Computed values

[PBE+D3(BJ)] CuNa2ClBr2 (P3m1): atomic volume = 21.9 Å^3/atom
[GW (G₀W₀@PBE)] ScHO2 (Cmc21): computed bandgap = 6.83 eV
[GGA-PBEsol] AlGaB2N4 (Cm), biaxial ε∥ = -3%, (100) plane: atomic volume = 7.9 Å^3/atom
[r²SCAN] Zr10AlIn6Sn (P-31m), on the lattice of Zr10AlPb6Sn: computed bandgap = 0.00 eV